Simulation summary

## GB diffusion of W in bcc Mo (along the Σ5(310)[001] STGB)
r2SCAN meta-GGA results
remark: this method missed its lab check
energy of the substitutional W above the most stable state of W there: 0.00 eV
energy of the pair of substitutional W and a vacancy on Mo sites above the most stable state of W there: 2.00 eV
energy of the W interstitial or interstitialcy above the most stable state of W there: 2.15 eV